transition-state theory on rev-vdW-DF2//r²SCAN+rVV10 gives the reaction Ru(tmm)(CO)3 → Ru(tmm)(CO)2* + CO (Ru(tmm)(CO)3 = tricarbonyl(trimethylenemethane)ruthenium) at a full inhibitor layer of CF3COOH (bound by CF3COOH + OH* → C2O2F3* + H2O; 3.4 per nm²), less one molecule per cell, on amorphous SiO2 film surface with an areal OH density of 4.1/nm² (1.45 nm² cell, gas at 10 Pa) (remark: not checked against measurements; an unconfirmed saddle; one patch of a glass that a learned potential made; the slab has a lower form; with estimated vibrations) a log10 of the rate constant of the reaction from the adsorbed state in s⁻¹ (250 °C) of -6.3.
transition-state theory on HSE06-D3(BJ)//r²SCAN+rVV10 predicts that the reaction N-H* + Hf(MeCp)2Me(OMe) → N-Hf(MeCp)2(OMe)* + CH4 (Hf(MeCp)2Me(OMe) = methoxo(methyl)bis(methylcyclopentadienyl)hafnium) at a full inhibitor layer of acetylacetone (enol) (bound by Hacac + NH2* → C5H7O2* + NH3; 3.4 per nm²) on non-crystalline Si3N4 with 4.3 surface NH2 and 4.3 surface NH per square nanometer (1.16 nm² cell, gas at 10 Pa) (remark: not checked against measurements; from a constrained structure, not a true saddle; its edge-sharing tetrahedra may be unusually reactive; one patch of a glass that a learned potential made; the slab has a lower form; with estimated vibrations) has a log10 of the rate constant of the reaction from the adsorbed state in s⁻¹ (250 °C) of -66.2.